DFT results

LDA gives Sn substituting for Rh in a sheet of RhSbS3 (1 in 8) (remark: doubtful) a work function of 5.09 eV.
HISS predicts that Mg₇BeC₁₆ (Immm) (dopant pair: middle) has a calculated widest gap near the Fermi level of 4.196 eV and a calculated gap between filled and empty levels of 4.196 eV.
HISS gives P substituting for Se in Y2CdSe4 (I41/amd) (1 in 16) a largest spin moment on one atom of 0.460 μB.
PET-OMAD-S (machine-learned potential) gives ordered InP₀.₂As₀.₂Sb₀.₆ (010) (Imm2) (film thickness 6.7 Å) a surface energy of 0.48 J/m2.
r2SCAN predicts that a neutral Ba monovacancy (9-fold site) in Ba₂AlTe₄ (P2₁/m) (28-atom supercell, elemental reference states) (remark: doubtful) has a formation energy of 5.78 eV.
HSE06 predicts that Mn₃ReO₆ (010) (P2₁/c) (film thickness 5.2 Å) (remark: not the ground state) has an ionization potential of 5.53 eV.
PBEsol gives a neutral Mg interstitial in MgAg5Zn (P4/mmm) (28-atom cell, from the pure elements) a formation energy of -0.84 eV.
r2SCAN+rVV10 predicts that Re substituting for Se in beta-InSe (P63/mmc) (25% Re) (remark: doubtful) has a net spin moment of the cell of 0.449 μB and a largest spin moment on one atom of 0.114 μB.